Relaxed structures from a DFT study of interstitial Pd at the 90° Shockley partial in Si (Fd-3m)

They can include metastable forms and reference structures, such as a clean host or a free molecule. Learned potentials proposed many of the starting structures, and made any amorphous part.

The defect in the dipole's cell (PdSi576), relaxed in r2SCAN:
577
Lattice="18.8433 -18.9121 -0.0004 21.0148 18.9121 -0.0003 0 0 15.3992" pbc="T T T"
Si 16.459 -12.988 0.05
Si 23.085 -12.991 0.045
Si 18.674 -12.202 0.041
Si 25.257 -12.158 0.035
Si 11.935 -9.841 0.033
Si 14.173 -9.043 0
Si 9.705 -5.787 0.048
Si 30.781 3.45 0.002
Si 26.254 9.059 -0.001
Si 28.494 9.859 0.034
Si 15.168 12.173 0.035
Si 21.754 12.212 0.041
Si 17.344 13 0.042
Si 21.011 -16.151 0.105
Si 16.566 -15.349 0.092
Si 7.475 -6.654 0.054
Si 9.695 -3.371 0.069
Si 31.756 -2.859 0.121
Si 5.067 -2.747 0.111
Si 35.374 2.753 0.095
Si 8.649 2.897 0.128
Si 4.343 3.568 0.103
Si 30.717 5.835 0.055
Si 32.957 6.674 0.051
Si 23.969 12.999 0.05
Si 17.247 15.351 0.098
Si 23.871 15.359 0.096
Si 19.422 16.162 0.104
Si 37.955 -0.392 0.195
Si 2.485 0.403 0.198
Si 4.741 -0.392 0.264
Si 35.699 0.397 0.259
Si 31.371 -0.551 0.505
Si 9.091 0.619 0.533
Pd 30.074 1.49 1.22
Si 28.961 -0.672 1.436
Si 11.36 0.629 1.422
Si 15.742 -0.395 1.686
Si 22.402 -0.385 1.75
Si 18.003 0.396 1.748
Si 24.66 0.404 1.69
Si 26.367 -5.928 1.842
Si 26.424 -3.589 1.804
Si 13.148 -3.472 1.822
Si 19.897 -3.541 1.823
Si 28.655 -2.953 1.801
Si 15.448 -2.741 1.815
Si 22.132 -2.736 1.812
Si 18.284 2.745 1.81
Si 24.958 2.751 1.817
Si 11.777 2.91 1.781
Si 27.252 3.499 1.818
Si 13.991 3.596 1.798
Si 20.52 3.551 1.822
Si 14.054 5.935 1.839
Si 15.297 -9.835 1.93
Si 21.947 -9.845 1.916
Si 28.522 -9.796 1.862
Si 17.528 -9.053 1.917
Si 24.143 -9.039 1.905
Si 30.74 -6.787 1.857
Si 17.559 -6.69 1.874
Si 24.161 -6.696 1.863
Si 13.085 -5.853 1.879
Si 19.791 -5.9 1.864
Si 20.63 5.91 1.863
Si 27.329 5.875 1.883
Si 16.259 6.705 1.861
Si 22.863 6.701 1.873
Si 9.687 6.799 1.857
Si 16.281 9.049 1.904
Si 22.898 9.065 1.917
Si 11.906 9.809 1.862
Si 25.129 9.849 1.93
Si 18.478 9.855 1.915
Si 17.701 -16.142 2.028
Si 19.897 -15.349 2.022
Si 13.097 -13.011 1.982
Si 19.789 -12.993 1.972
Si 15.324 -12.205 1.97
Si 21.986 -12.198 1.963
Si 10.815 -9.024 1.96
Si 10.827 -6.619 1.961
Si 32.914 -5.967 1.96
Si 6.318 -5.885 1.984
Si 32.851 -3.63 2.03
Si 6.245 -3.513 2.023
Si 34.996 -2.77 2.035
Si 8.466 -2.648 2.03
Si 5.441 2.769 2.038
Si 34.226 3.53 2.015
Si 7.569 3.661 2.04
Si 7.509 5.993 1.966
Si 29.589 6.636 1.973
Si 29.609 9.039 1.962
Si 18.442 12.208 1.962
Si 25.106 12.219 1.969
Si 20.64 13.003 1.972
Si 20.536 15.359 2.022
Si 22.733 16.152 2.029
Si 1.415 -0.399 2.116
Si 39.022 0.41 2.115
Si 32.018 2.682 2.091
Si 34.656 -0.428 2.217
Si 5.807 0.422 2.212
Si 8.087 -0.311 2.393
Si 32.382 0.306 2.42
Si 12.374 -0.304 3.417
Si 27.993 0.305 3.436
Si 25.711 -0.399 3.605
Si 14.667 0.406 3.587
Si 16.549 -3.539 3.747
Si 23.195 -3.533 3.741
Si 18.81 -2.75 3.744
Si 25.415 -2.744 3.722
Si 12.024 -2.645 3.739
Si 19.076 -0.399 3.681
Si 21.329 0.409 3.682
Si 14.997 2.749 3.715
Si 28.388 2.655 3.729
Si 21.602 2.76 3.745
Si 17.219 3.541 3.739
Si 23.862 3.55 3.749
Si 10.774 3.758 3.732
Si 18.64 -9.841 3.847
Si 25.226 -9.826 3.835
Si 27.423 -9.052 3.79
Si 20.854 -9.049 3.836
Si 14.197 -6.666 3.808
Si 20.882 -6.691 3.794
Si 27.424 -6.732 3.771
Si 29.647 -6.067 3.776
Si 16.452 -5.901 3.794
Si 23.096 -5.889 3.783
Si 29.661 -3.766 3.756
Si 17.324 5.898 3.781
Si 23.967 5.913 3.795
Si 10.781 6.063 3.77
Si 13 6.74 3.768
Si 19.538 6.7 3.793
Si 26.22 6.683 3.813
Si 13.003 9.06 3.789
Si 19.571 9.059 3.835
Si 15.198 9.841 3.831
Si 21.786 9.852 3.847
Si 16.568 -15.347 3.948
Si 16.46 -12.987 3.901
Si 23.085 -12.992 3.894
Si 18.675 -12.201 3.891
Si 25.257 -12.159 3.885
Si 11.931 -9.848 3.884
Si 14.17 -9.047 3.851
Si 7.474 -6.652 3.904
Si 9.706 -5.786 3.898
Si 9.696 -3.37 3.919
Si 30.735 3.391 3.945
Si 30.716 5.805 3.908
Si 32.951 6.664 3.904
Si 26.253 9.062 3.853
Si 28.493 9.862 3.886
Si 15.167 12.176 3.88
Si 21.754 12.212 3.891
Si 17.344 12.999 3.895
Si 23.969 12.999 3.9
Si 23.871 15.359 3.946
Si 21.011 -16.152 3.955
Si 31.782 -2.892 3.984
Si 5.068 -2.747 3.961
Si 2.484 0.403 4.048
Si 35.376 2.756 3.962
Si 8.649 2.898 3.977
Si 4.343 3.568 3.953
Si 17.245 15.349 3.954
Si 19.421 16.161 3.955
Si 4.741 -0.392 4.114
Si 37.96 -0.393 4.052
Si 35.707 0.399 4.116
Si 31.335 -0.619 4.385
Si 9.091 0.62 4.383
Si 29.057 -0.617 5.267
Si 11.36 0.629 5.271
Si 15.741 -0.395 5.537
Si 28.643 -2.898 5.637
Si 22.399 -0.385 5.605
Si 18.002 0.396 5.599
Si 24.655 0.408 5.551
Si 11.777 2.911 5.631
Si 13.991 3.597 5.648
Si 28.522 -9.799 5.712
Si 30.742 -6.795 5.712
Si 17.558 -6.691 5.724
Si 24.164 -6.694 5.713
Si 13.085 -5.853 5.729
Si 19.791 -5.9 5.714
Si 26.37 -5.925 5.691
Si 26.429 -3.588 5.652
Si 13.147 -3.472 5.672
Si 19.897 -3.541 5.673
Si 15.447 -2.741 5.665
Si 22.132 -2.736 5.663
Si 18.282 2.746 5.661
Si 24.969 2.753 5.666
Si 27.273 3.487 5.671
Si 20.518 3.552 5.674
Si 14.054 5.935 5.689
Si 20.629 5.911 5.714
Si 27.336 5.867 5.731
Si 16.258 6.707 5.71
Si 22.862 6.702 5.725
Si 9.687 6.798 5.707
Si 11.906 9.803 5.714
Si 13.094 -13.017 5.833
Si 19.79 -12.992 5.822
Si 15.321 -12.209 5.819
Si 21.987 -12.197 5.813
Si 15.295 -9.838 5.78
Si 21.948 -9.843 5.766
Si 17.527 -9.054 5.767
Si 10.815 -9.024 5.81
Si 24.144 -9.037 5.755
Si 10.827 -6.619 5.811
Si 32.92 -5.985 5.817
Si 6.318 -5.884 5.835
Si 7.509 5.992 5.816
Si 29.594 6.636 5.818
Si 29.609 9.039 5.813
Si 16.28 9.052 5.752
Si 22.897 9.065 5.767
Si 18.478 9.854 5.766
Si 25.128 9.851 5.782
Si 18.442 12.207 5.814
Si 25.106 12.221 5.82
Si 20.64 13.003 5.822
Si 17.705 -16.142 5.88
Si 19.899 -15.348 5.872
Si 32.862 -3.655 5.894
Si 6.245 -3.512 5.873
Si 34.99 -2.76 5.887
Si 8.466 -2.648 5.88
Si 31.963 2.657 5.893
Si 5.442 2.769 5.888
Si 34.185 3.523 5.868
Si 7.57 3.661 5.89
Si 20.535 15.359 5.872
Si 22.733 16.152 5.879
Si 1.418 -0.4 5.969
Si 39.027 0.41 5.969
Si 34.623 -0.412 6.058
Si 5.809 0.422 6.062
Si 8.088 -0.311 6.242
Si 32.338 0.316 6.241
Si 12.372 -0.304 7.266
Si 28.047 0.313 7.266
Si 25.75 -0.395 7.439
Si 14.664 0.406 7.436
Si 19.075 -0.399 7.532
Si 21.328 0.41 7.534
Si 27.424 -9.05 7.639
Si 20.884 -6.689 7.643
Si 27.426 -6.73 7.62
Si 29.645 -6.053 7.621
Si 16.451 -5.901 7.643
Si 23.099 -5.886 7.633
Si 29.65 -3.747 7.584
Si 16.549 -3.539 7.597
Si 23.2 -3.53 7.59
Si 18.81 -2.75 7.594
Si 25.422 -2.739 7.567
Si 12.024 -2.645 7.589
Si 14.995 2.75 7.565
Si 28.399 2.656 7.586
Si 21.606 2.761 7.594
Si 17.216 3.542 7.588
Si 23.868 3.55 7.597
Si 10.774 3.758 7.582
Si 17.322 5.899 7.631
Si 23.969 5.913 7.645
Si 10.781 6.063 7.62
Si 13 6.738 7.619
Si 19.537 6.7 7.643
Si 13.004 9.057 7.641
Si 16.459 -12.988 7.749
Si 23.086 -12.991 7.744
Si 18.674 -12.201 7.74
Si 25.258 -12.158 7.735
Si 11.931 -9.848 7.733
Si 18.64 -9.841 7.697
Si 25.227 -9.824 7.684
Si 14.169 -9.047 7.7
Si 20.854 -9.048 7.686
Si 14.197 -6.667 7.658
Si 9.705 -5.786 7.748
Si 26.224 6.679 7.661
Si 19.571 9.058 7.686
Si 26.254 9.059 7.702
Si 15.2 9.834 7.685
Si 21.785 9.852 7.697
Si 28.493 9.862 7.736
Si 15.171 12.167 7.737
Si 21.754 12.212 7.741
Si 17.343 13.002 7.744
Si 21.015 -16.151 7.804
Si 16.561 -15.348 7.793
Si 7.474 -6.652 7.754
Si 9.695 -3.37 7.768
Si 31.777 -2.887 7.827
Si 5.068 -2.747 7.811
Si 35.365 2.757 7.805
Si 8.649 2.897 7.827
Si 30.73 3.381 7.773
Si 4.346 3.569 7.802
Si 30.719 5.798 7.75
Si 32.951 6.665 7.752
Si 23.969 12.999 7.751
Si 17.244 15.355 7.803
Si 23.872 15.358 7.796
Si 19.421 16.162 7.805
Si 37.949 -0.393 7.896
Si 2.49 0.404 7.897
Si 4.745 -0.391 7.964
Si 35.689 0.401 7.959
Si 31.336 -0.608 8.232
Si 9.09 0.619 8.233
Si 29.063 -0.619 9.121
Si 11.359 0.629 9.122
Si 15.738 -0.395 9.386
Si 22.411 -0.386 9.448
Si 17.997 0.397 9.447
Si 24.676 0.405 9.389
Si 26.37 -5.924 9.539
Si 26.432 -3.585 9.499
Si 13.147 -3.473 9.522
Si 19.898 -3.54 9.522
Si 28.647 -2.9 9.483
Si 15.446 -2.741 9.515
Si 22.133 -2.735 9.511
Si 18.281 2.746 9.509
Si 24.973 2.751 9.515
Si 11.776 2.91 9.482
Si 27.276 3.482 9.519
Si 13.99 3.596 9.499
Si 20.517 3.552 9.521
Si 14.054 5.934 9.54
Si 15.296 -9.837 9.629
Si 21.949 -9.843 9.615
Si 28.522 -9.798 9.562
Si 17.527 -9.053 9.616
Si 24.144 -9.037 9.604
Si 30.739 -6.788 9.557
Si 17.559 -6.691 9.573
Si 24.165 -6.693 9.562
Si 13.084 -5.853 9.578
Si 19.792 -5.9 9.563
Si 20.629 5.91 9.563
Si 27.339 5.863 9.579
Si 16.259 6.705 9.562
Si 22.862 6.703 9.574
Si 9.687 6.798 9.557
Si 16.282 9.048 9.606
Si 22.897 9.065 9.617
Si 11.905 9.808 9.562
Si 25.129 9.849 9.631
Si 18.478 9.854 9.616
Si 17.706 -16.141 9.723
Si 19.901 -15.347 9.719
Si 13.095 -13.016 9.682
Si 19.79 -12.992 9.671
Si 15.321 -12.208 9.668
Si 21.987 -12.197 9.662
Si 10.815 -9.024 9.659
Si 10.827 -6.619 9.661
Si 32.917 -5.98 9.665
Si 6.317 -5.883 9.684
Si 32.857 -3.648 9.74
Si 6.245 -3.512 9.723
Si 34.987 -2.757 9.737
Si 8.466 -2.648 9.73
Si 31.964 2.659 9.724
Si 5.442 2.769 9.738
Si 34.187 3.524 9.716
Si 7.57 3.661 9.74
Si 7.509 5.992 9.666
Si 29.597 6.632 9.662
Si 29.61 9.037 9.66
Si 18.442 12.208 9.662
Si 25.106 12.219 9.67
Si 20.64 13.003 9.672
Si 20.536 15.359 9.721
Si 22.733 16.152 9.728
Si 1.418 -0.399 9.813
Si 39.028 0.411 9.809
Si 34.623 -0.41 9.91
Si 5.809 0.422 9.913
Si 8.088 -0.311 10.093
Si 32.339 0.321 10.091
Si 12.372 -0.304 11.117
Si 28.051 0.309 11.119
Si 25.752 -0.397 11.289
Si 14.665 0.406 11.287
Si 29.651 -3.748 11.433
Si 16.549 -3.539 11.446
Si 23.2 -3.529 11.439
Si 18.81 -2.75 11.442
Si 25.421 -2.74 11.414
Si 12.024 -2.646 11.439
Si 19.074 -0.399 11.376
Si 21.327 0.409 11.374
Si 14.996 2.749 11.415
Si 28.408 2.651 11.429
Si 21.603 2.76 11.44
Si 17.218 3.54 11.439
Si 23.863 3.549 11.442
Si 10.774 3.758 11.433
Si 18.641 -9.84 11.546
Si 25.227 -9.824 11.534
Si 14.17 -9.046 11.549
Si 20.855 -9.047 11.535
Si 27.423 -9.049 11.488
Si 14.198 -6.666 11.507
Si 20.885 -6.689 11.493
Si 27.426 -6.729 11.469
Si 29.646 -6.052 11.47
Si 16.452 -5.901 11.493
Si 23.099 -5.886 11.482
Si 17.323 5.897 11.482
Si 23.969 5.912 11.493
Si 10.78 6.063 11.47
Si 12.999 6.74 11.469
Si 19.538 6.7 11.492
Si 26.225 6.676 11.509
Si 13.003 9.06 11.489
Si 19.571 9.058 11.535
Si 15.198 9.838 11.535
Si 21.786 9.852 11.547
Si 16.571 -15.345 11.638
Si 16.462 -12.986 11.598
Si 23.085 -12.991 11.594
Si 18.676 -12.199 11.59
Si 25.257 -12.158 11.585
Si 11.931 -9.846 11.583
Si 7.474 -6.652 11.602
Si 9.705 -5.786 11.597
Si 9.695 -3.371 11.618
Si 35.38 2.761 11.646
Si 30.74 3.386 11.607
Si 30.722 5.8 11.597
Si 32.953 6.667 11.601
Si 26.255 9.058 11.55
Si 28.493 9.862 11.582
Si 15.169 12.172 11.586
Si 21.754 12.212 11.591
Si 17.343 13.001 11.593
Si 23.969 13 11.6
Si 23.872 15.359 11.645
Si 21.012 -16.151 11.653
Si 31.776 -2.882 11.676
Si 5.068 -2.747 11.661
Si 37.961 -0.392 11.738
Si 2.485 0.404 11.746
Si 8.648 2.897 11.678
Si 4.344 3.569 11.652
Si 17.243 15.353 11.65
Si 19.42 16.161 11.653
Si 4.741 -0.392 11.813
Si 35.712 0.407 11.797
Si 31.341 -0.603 12.087
Si 9.091 0.619 12.083
Si 29.062 -0.621 12.979
Si 11.36 0.629 12.972
Si 15.741 -0.395 13.236
Si 24.655 0.402 13.229
Si 26.426 -3.588 13.348
Si 28.64 -2.902 13.328
Si 22.398 -0.387 13.292
Si 18.002 0.396 13.297
Si 11.777 2.91 13.331
Si 27.263 3.477 13.346
Si 13.991 3.596 13.348
Si 28.521 -9.796 13.412
Si 30.74 -6.787 13.406
Si 17.559 -6.69 13.423
Si 24.163 -6.694 13.412
Si 13.085 -5.853 13.428
Si 19.792 -5.9 13.413
Si 26.369 -5.925 13.389
Si 13.148 -3.472 13.371
Si 19.897 -3.541 13.371
Si 15.448 -2.741 13.365
Si 22.132 -2.737 13.36
Si 18.283 2.745 13.359
Si 24.963 2.747 13.358
Si 20.518 3.551 13.37
Si 14.054 5.935 13.389
Si 20.629 5.91 13.412
Si 27.34 5.861 13.429
Si 16.259 6.705 13.412
Si 22.862 6.701 13.422
Si 9.687 6.799 13.407
Si 11.905 9.809 13.412
Si 13.1 -13.009 13.53
Si 19.789 -12.992 13.521
Si 15.325 -12.203 13.518
Si 21.986 -12.198 13.512
Si 15.298 -9.834 13.479
Si 21.948 -9.844 13.465
Si 17.529 -9.052 13.466
Si 10.815 -9.023 13.508
Si 24.143 -9.038 13.454
Si 10.827 -6.618 13.51
Si 32.916 -5.974 13.516
Si 6.318 -5.885 13.534
Si 31.999 2.672 13.542
Si 7.509 5.993 13.516
Si 29.596 6.638 13.507
Si 16.281 9.05 13.454
Si 29.609 9.041 13.506
Si 22.898 9.064 13.466
Si 25.129 9.849 13.479
Si 18.478 9.854 13.465
Si 18.442 12.207 13.511
Si 25.106 12.22 13.519
Si 20.639 13.004 13.521
Si 17.704 -16.142 13.574
Si 19.899 -15.348 13.57
Si 32.853 -3.639 13.593
Si 6.245 -3.513 13.573
Si 34.989 -2.76 13.584
Si 8.466 -2.648 13.58
Si 5.441 2.769 13.588
Si 34.209 3.534 13.552
Si 7.569 3.661 13.59
Si 20.536 15.359 13.57
Si 22.733 16.153 13.578
Si 1.416 -0.399 13.665
Si 34.653 -0.409 13.74
Si 39.024 0.41 13.662
Si 5.807 0.422 13.762
Si 8.087 -0.311 13.942
Si 32.392 0.334 13.915
Si 12.373 -0.304 14.966
Si 27.991 0.287 14.956
Si 25.705 -0.415 15.132
Si 14.666 0.406 15.136
Si 19.077 -0.399 15.228
Si 21.331 0.409 15.227
Si 27.423 -9.048 15.339
Si 20.881 -6.693 15.343
Si 27.425 -6.728 15.319
Si 29.645 -6.054 15.32
Si 16.453 -5.9 15.343
Si 23.094 -5.893 15.332
Si 29.647 -3.75 15.275
Si 16.551 -3.538 15.296
Si 23.192 -3.539 15.29
Si 25.411 -2.753 15.266
Si 18.811 -2.75 15.293
Si 12.024 -2.646 15.289
Si 14.997 2.749 15.264
Si 28.356 2.666 15.273
Si 21.605 2.76 15.291
Si 17.219 3.54 15.288
Si 23.866 3.549 15.292
Si 10.774 3.758 15.282
Si 17.324 5.897 15.331
Si 23.969 5.911 15.342
Si 10.78 6.063 15.32
Si 12.999 6.74 15.318
Si 19.538 6.7 15.342
Si 13.003 9.06 15.338
Si 18.639 -9.842 15.396
Si 25.226 -9.824 15.384
Si 20.853 -9.05 15.385
Si 14.199 -6.663 15.357
Si 26.223 6.679 15.356
Si 19.571 9.058 15.385
Si 15.198 9.838 15.384
Si 21.786 9.852 15.396
